Calculations on a silver-for-platinum substitution (Ag_Pt) (site 1 of 4) in Pt2Cu (P3m1, #156) (1 out of 24) with GGA-PBEsol yield a density of states within about 0.4 eV of the Fermi level of 0.804 states/eV per atom.
Calculations on ordered Zr0.5Ti0.5Se2 (P2/m, #10) with SCAN+rVV10 (remark: doubtful: the average over energy may be far from the value at the Fermi level itself, and can even change the other way) yield a density of states within about 0.4 eV of the Fermi level of 0.177 states/eV per atom.
With HSE12s, we obtain for a neutral interstitial hydrogen atom (H_i) in Mg15Sc (P-6m2, #187) (supercell of 48 atoms) a density of states within about 0.4 eV of the Fermi level of 0.407 states/eV per atom.
With r2SCAN+rVV10, we obtain for MoW3Cr9 (R3m) a density of states within about 0.4 eV of the Fermi level of 1.043 states/eV per atom and an energy of mixing from W4Cr9 and Mo4Cr9 in the R-3m structure of -1.497 meV/atom.
With HSE, we obtain for a neutral hafnium antisite on the tantalum site (Hf_Ta) in HfZrTaSi6 (P2, #3) (supercell of 36 atoms) a density of states within about 0.4 eV of the Fermi level of 0.239 states/eV per atom.
With r2SCAN+rVV10, we obtain for Cr4Ga (I4/m, #87) (remark: doubtful: the average over energy may be far from the value at the Fermi level itself, and can even change the other way) a density of states within about 0.4 eV of the Fermi level of 0.626 states/eV per atom.
Calculations on a neutral strontium vacancy (V_Sr) in SrCa3Pt (Pm-3m, #221) (supercell of 40 atoms) with HSE yield a density of states within about 0.4 eV of the Fermi level of 0.571 states/eV per atom.
With optB88-vdW, we obtain for Pt4Cu3Sn (I4/mmm, #139) a density of states within about 0.4 eV of the Fermi level of 0.359 states/eV per atom.
Calculations on a neutral tungsten antisite on the tantalum site (W_Ta) in TaW2Mo4 (I4mm, #107) (supercell of 35 atoms) with BEEF-vdW yield a density of states within about 0.4 eV of the Fermi level of 0.505 states/eV per atom.
With HSE, we obtain for Zr2V3Ir (R-3m, #166) a density of states within about 0.4 eV of the Fermi level of 0.438 states/eV per atom.
Calculations on an aluminum-for-germanium substitution (Al_Ge) (site 2 of 4) in Zr2CuGe4 (Cmcm, #63) (x_Al = 6.25%) with r²SCAN yield a density of states within about 0.4 eV of the Fermi level of 0.324 states/eV per atom.
With GGA-PBEsol, we obtain for a neutral silver vacancy (V_Ag) (6-fold site) in Ag5Pb2O6 (P-31m, #162) (supercell of 26 atoms) a density of states within about 0.4 eV of the Fermi level of 0.086 states/eV per atom.
With GGA-PBEsol, we obtain for In substituting for Ga in CaZn3Ga (I4mm) (1 in 5) a density of states within about 0.4 eV of the Fermi level of 0.403 states/eV per atom.
With r²SCAN, we obtain for a lithium-for-gold substitution (Li_Au) (site 2 of 3) in Pd2Au5Zn (Pbam, #55) (x_Li = 5%) a density of states within about 0.4 eV of the Fermi level of 0.254 states/eV per atom.
With GGA-PBEsol, we obtain for the neutral silver self-interstitial (Ag_i) in Ag5Cu (P4/mmm, #123) (supercell of 24 atoms) a density of states within about 0.4 eV of the Fermi level of 0.258 states/eV per atom.
With HSE, we obtain for Hf2ZrTi3N6 (P3m1, #156) a density of states within about 0.4 eV of the Fermi level of 0.233 states/eV per atom.